Calculations on CdLa2VO6 (space group R-3) with PBEsol yield a transverse speed of sound in a polycrystal of 2.034 km/s and an elastic Debye temperature of 292.3 K.
Calculations on Sr3CaAu2Sb2 (space group P-4m2) with PET-OMAD-S (machine-learned potential) yield a formation energy of -0.90 eV/atom.
With evGW0@r²SCAN, we obtain for MgAl4As4Se (space group R3m) a calculated band gap of 2.25 eV.
With PBEsol, we obtain for In4NP2As (space group P-4m2) a formation energy of -0.04 eV/atom.
With PBEsol+U, we obtain for LiAg3TiS4 (space group P-43m) a mean electron effective mass of 0.88 m_e.
With PBEsol, we obtain for NaLiScMnSe4 (space group P2/m) a density of states within about 0.4 eV of the Fermi level of 0.225 states/eV per atom, a spin polarisation near the Fermi level of 86.62 %, a shear modulus (Hill average) of 24.73 GPa, a Young's modulus (Hill average) of 63.32 GPa, a highest zone-centre vibration of the computed cell of 275.1 cm⁻¹ and a largest spin moment on one atom of 3.796 μB.
Calculations on Mg6IrRh2 (space group P-3m1) with BEEF-vdW yield a density of states within about 0.2 eV of the Fermi level of 0.333 states/eV per atom.
With PBEsol, we obtain for CsTl2TaO4 (space group Cm) a formation energy of -1.83 eV/atom.